Calculations on YbPtZn in Pnma with r²SCAN yield a small-sphere absorption in water over the 400–700 nm range of 20 μm²/μm³ and a small-sphere absorption in water over the 700–1350 nm range of 5.2 μm²/μm³.
With r²SCAN, we obtain for Zr3Co2AuAl3 in No. 189 a ħω_p (intraband, unscreened) of 2.22 eV, a lowest principal unscreened plasma frequency of 0.60 eV, a lowest-energy plasmon of 16.10 eV, a fraction of incident sunlight absorbed by an opaque specimen of 42 %, a visible light transmittance of a 10 nm film of 16 % and a spectral width of the indefinite-permittivity range of 0.15 eV.